Computed values

rev-vdW-DF2 gives RuCp adsorbed on Al/Ru-terminated RuAl(110) a shortest Ru(adsorbate)–Ru(surface) bond length of 2.39 Å, a closest Ru(ads)–Al(surf) contact of 2.70 Å, a maximum Ru-C bond length within the adsorbate of 2.28 Å and a longest C-C bond length in the adsorbate of 1.44 Å.